Simulation summary

Crystal; Case; Method; Remark; ΔE_vac (adsorbate-covered minus adsorbate-free surface) [eV]
hydroxylated (001) face of monoclinic-phase HfO2 bearing 7.6 bridging OH groups per square nanometer; adsorbed product of the step O-H* + (O)2HfCl2* → (O)3HfCl* + HCl (earlier: HfCl4 binds at O-H and loses Cl as HCl, then the grafted group loses Cl as HCl to another O-H), at a coverage of 0.95/nm²; r²SCAN on r²SCAN+rVV10 geometries; the product may have lower forms; 0.87
hydroxylated (001) surface of anatase TiO2 with 4.7 terminal OH groups per nm²; reacted SiH2I2 (split into H2ISi (on O) and I (on Ti)), at a coverage of 0.78/nm²; r²SCAN on r²SCAN+rVV10 geometries; "the real surface's full reconstruction is left out; other products may be lower"; 0.01
amorphous Si3N4 with areal densities of 4.3 × 10¹⁴ NH2/cm² and 4.3 × 10¹⁴ NH/cm²; intact adsorbed MeOH, at a coverage of 0.86/nm²; r²SCAN on r²SCAN+rVV10 geometries; "one small patch, and a learned potential made the glass; the surface is metastable, as it has a lower form"; 0.10
hexagonal La2O3(0001) hydroxylated to 10.0 OH groups/nm²; adsorbed product of the step O-Ta(NMe2)4* + H2O → O-Ta(NMe2)3(OH)* + HNMe2 (earlier: Ta(NMe2)5 binds at O-H and loses NMe2 as HNMe2), at a coverage of 0.83/nm²; r²SCAN on r²SCAN+rVV10 geometries; "one of several forms of this termination; the surface is metastable, as it has a lower form; the product may have lower forms"; 0.67